Simulation summary

[PET-OMat-S (machine-learned potential)] Na2AgTlF6 (R3), Tl_{Ag}[0] defect, 40-atom supercell, referenced to the pure elements: E_f = -1.48 eV
[HSE06+D3(BJ)] H4AlInCl10 (P1) (remark: doubtful: it includes the strain energy of another functional's geometry): ΔE_mix vs. P1 H2AlCl5 and P1 H2InCl5 = 0.164 meV/atom